Computed values

At the DFT-PBEsol level, AgBPt (P-3m1, No. 164) (under uniaxial strain of -3% in the [11-20] direction) shows a volume per atom of 13 Å3/atom.
According to SevenNet-l3i5 (machine-learned potential), Ag₄Au₃In₃Zn₂ (P3m1, No. 156) has a volume per atom of 19 Å3/atom.